4H-carborundum, substitutional chlorine on the carbon site adjacent to substitutional phosphorus on the carbon site, 4H structure, charge state -1, defect point group C1 by RPBE at r²SCAN's lattice → average P–Si bond length over 4 bonds to the defect P 2.126 Å